CoCu (C2/m) was studied in DFT (LDA), where its magnetization M equals 0.74 Bohr magnetons per atom.
Within DFT-PBE, MoMn(010) surface (Cmmm, No. 65) (12.7 Å slab) is found to have a magnetization M of 0.68 Bohr magnetons per atom.
PtFe(10-10) surface (R-3m, No. 166) (4.7 Å slab) was studied in DFT-PBEsol, where its magnetization M equals 1.72 Bohr magnetons per atom.
TaVN2(11-20) surface (P-6m2, No. 187) (8.5 Å slab) was studied in DFT-PBE, where its magnetization M equals 0.16 Bohr magnetons per atom.
Within DFT-r2SCAN, Cu2Sb-type Fe2As(100) surface (7.3 Å slab) is found to have a magnetization M of 1.88 Bohr magnetons per atom.
VTiO4(100) surface (Cmmm, No. 65) (13.0 Å slab) was studied in DFT-PBE, where its magnetization M equals 0.17 Bohr magnetons per atom.
Within DFT (LDA), Mn3Fe3Sb2P (P-6, No. 174) is found to have a magnetization M of 1.46 Bohr magnetons per atom.
The (10-10) surface of CrFeSb2 (P-3m1) (6.8 Å film) was studied in DFT-PBEsol, where its magnetization M equals 1.09 Bohr magnetons per atom.